At the r²SCAN+rVV10 level, monoclinic Br6K2Te (100) shows a surface energy of 0.17 J/m².